Simulation summary

We ran hybrid DFT (HSE06) on Hg₂SnSiP₄ (space group No. 82) and found that its lattice thermal conductivity in its best direction at 300 K by the Boltzmann equation in HSE06 is 2.73 W/(m K).
We ran hybrid DFT (HSE06) on clinoenstatite-type MgGeO₃ and found that its lattice thermal conductivity in its best direction at 300 K by the Boltzmann equation in HSE06 is 15.49 W/(m K).
We ran hybrid DFT (HSE06) on ferroelectric LiTaO₃ (space group No. 161) (temperature: 300) and found that its lattice thermal conductivity in its best direction at 300 K by the Boltzmann equation in HSE06 is 7.25 W/(m K), its mean lattice thermal conductivity with one isotope of each element at 300 K by the Boltzmann equation in HSE06 is 5.97 W/(m K), its share of the heat-carrying phonons' scattering that is by four-phonon collisions at 300 K by the Boltzmann equation in HSE06 is 8.0 %, its free path beyond which half of the heat is carried at 300 K by the Boltzmann equation in HSE06 is 17.3 nm, its lattice thermal conductivity along a at 300 K by the Boltzmann equation in HSE06 is 5.31 W/(m K) and its lattice thermal conductivity along b at 300 K by the Boltzmann equation in HSE06 is 5.31 W/(m K). Measurements on LiTaO3 (R3c) find a thermal conductivity of 4.4 W/(m K) (298 K).
When defect chalcopyrite ZnGa2Te4 (space group I-4) (temperature: 300, grain: 1) is calculated with hybrid DFT (HSE06), the lattice thermal conductivity in its best direction at 300 K by the Boltzmann equation in HSE06 is 5.98 W/(m K), the mean lattice thermal conductivity with one isotope of each element at 300 K by the Boltzmann equation in HSE06 is 5.37 W/(m K), the share of the heat-carrying phonons' scattering that is by four-phonon collisions at 300 K by the Boltzmann equation in HSE06 is 8.8 %, the free path beyond which half of the heat is carried at 300 K by the Boltzmann equation in HSE06 is 93.9 nm, the lattice thermal conductivity along a at 300 K by the Boltzmann equation in HSE06 is 4.89 W/(m K) and the lattice thermal conductivity along b at 300 K by the Boltzmann equation in HSE06 is 4.89 W/(m K).
We ran hybrid DFT (HSE06) on Li₂GeO₃ (space group No. 36) and found that its lattice thermal conductivity in its best direction at 300 K by the Boltzmann equation in HSE06 is 14.12 W/(m K).
We ran hybrid DFT (HSE06) on Cu₂ZnSiTe₄ (space group No. 82) (temperature: 300) and found that its lattice thermal conductivity in its best direction at 300 K by the Boltzmann equation in HSE06 is 6.33 W/(m K), its mean lattice thermal conductivity with one isotope of each element at 300 K by the Boltzmann equation in HSE06 is 6.26 W/(m K), its share of the heat-carrying phonons' scattering that is by four-phonon collisions at 300 K by the Boltzmann equation in HSE06 is 12.9 %, its free path beyond which half of the heat is carried at 300 K by the Boltzmann equation in HSE06 is 111.0 nm, its lattice thermal conductivity along a at 300 K by the Boltzmann equation in HSE06 is 6.05 W/(m K) and its lattice thermal conductivity along b at 300 K by the Boltzmann equation in HSE06 is 6.05 W/(m K).
When Ba₂V₂Te₂O₁₁ (space group No. 11) (temperature: 300) is calculated with hybrid DFT (HSE06), the lattice thermal conductivity in its best direction at 300 K by the Boltzmann equation in HSE06 is 1.00 W/(m K), the mean lattice thermal conductivity with one isotope of each element at 300 K by the Boltzmann equation in HSE06 is 0.78 W/(m K), the share of the heat-carrying phonons' scattering that is by four-phonon collisions at 300 K by the Boltzmann equation in HSE06 is 23.0 %, the free path beyond which half of the heat is carried at 300 K by the Boltzmann equation in HSE06 is 4.7 nm, the lattice thermal conductivity along a at 300 K by the Boltzmann equation in HSE06 is 0.59 W/(m K) and the lattice thermal conductivity along b at 300 K by the Boltzmann equation in HSE06 is 1.00 W/(m K).
We ran hybrid DFT (HSE06) on K₂SiN₂ (space group No. 72) (temperature: 300) and found that its lattice thermal conductivity in its best direction at 300 K by the Boltzmann equation in HSE06 is 19.19 W/(m K), its mean lattice thermal conductivity with one isotope of each element at 300 K by the Boltzmann equation in HSE06 is 7.70 W/(m K), its share of the heat-carrying phonons' scattering that is by four-phonon collisions at 300 K by the Boltzmann equation in HSE06 is 10.2 %, its free path beyond which half of the heat is carried at 300 K by the Boltzmann equation in HSE06 is 11.3 nm, its lattice thermal conductivity along a at 300 K by the Boltzmann equation in HSE06 is 1.19 W/(m K) and its lattice thermal conductivity along b at 300 K by the Boltzmann equation in HSE06 is 1.15 W/(m K).